Computed values

compound & case & method & remark & min E$_{seg}$ vs. interstitial solute in bulk Ir (E$_{seg}$ < 0: segregation favored) [eV] \\
\hline
N impurity at the Σ9 (221)[1$\bar{1}$0] symmetric tilt grain boundary in face-centered cubic Ir & one solute atom per 0.89 nm² & RPBE & the same calculation in r2SCAN missed its lab check & -1.08 \\